First-principles data

trigonal Ge3Si (#156), In on the Ge site (In_Ge) (site 2 of 6), 1 out of 24 by GGA-PBE -> a 4.029 Å, c-axis length 13.25 Å, mean distance between the dopant and its 4 nearest neighbours 2.557 Å, per-atom volume change ΔV/V0 1.517 %